DFT results

crystal  system  functional  remark  principal ²⁷Al hyperfine coupling of smallest magnitude [MHz]  principal ²⁷Al hyperfine coupling of second-largest magnitude [MHz]  largest-magnitude principal component of A(²⁷Al) [MHz]
2H-AlN  Mn_{Al} center, charge 0, spin 2, about C3v symmetry, nucleus: Al with 4 N at 1.88 to 1.91 Å, 3.09 Å from the atom with the most spin, mean of 3 alike  HSE06 hybrid DFT  the isotropic part lacks core polarization  4.52  4.72  6.96